Cl diffusion along the coincidence interface of Ru(0001) with Si-terminated 3C-SiC(111), matched at 4:3 surface cells, rotated by 30°, SiC strained by 1.4% and 1.4% by DFT (PBEsol) (remark: the same calculation in r2SCAN missed its lab check; an idealized interface) => energy of the substitutional Cl above the most stable state of Cl there 0.00 eV, energy of the pair of substitutional Cl and a vacancy on Ru sites above the most stable state of Cl there 0.68 eV, energy of the Cl interstitial or interstitialcy above the most stable state of Cl there 2.02 eV
a free-standing (111) film of 6 cation layers cut from polar orthorhombic (Pca21) ZrO2, polar axis c, with 1 × (OH⁻ added on the positive face and H⁺ added on the negative face), doped with 1 La for Zr and 1 interstitial H per 46 Å² cell, dopants in the middle layers by r²SCAN on r²SCAN+rVV10 geometries (remark: not checked against measurements) => solution energy (taking up hexagonal La2O3 and H2O and giving off monoclinic ZrO2) 0.382 eV per La
(100)-oriented Ge slab with a 2×1 reconstruction and every dimer atom singly terminated by H, recoil ejection of H from the surface, kicked atom H, the highest in the slab, with 1 H-Ge bond to the surface, launched at 25° to the outward surface normal, azimuth random among open directions, cell area 1.28 nm², 0 K by r²SCAN molecular dynamics (remark: this method missed its lab check on differences between elements' cohesive energies; from the kinematics of one elastic head-on hit from behind, so not a sputtering threshold) => minimum He ion energy to give the threshold recoil 5.03 eV, minimum Ne ion energy to give the threshold recoil 17.8 eV, minimum Ar ion energy to give the threshold recoil 33.7 eV, minimum Kr ion energy to give the threshold recoil 68.8 eV, minimum Xe ion energy to give the threshold recoil 107 eV, minimum electron energy to give the threshold recoil 1.48 keV
O-vacancy defect near the HfO2(100) (orthorhombic)/Al2O3 (amorphous) interface, 0.0 Å into the amorphous Al2O3 from interface 1, total charge +1, reaction: H in the O vacancy → the vacancy + H on a nearby anion by HISS (remark: one path at one site in one model; not checked against measurements) => forward barrier 3.00 eV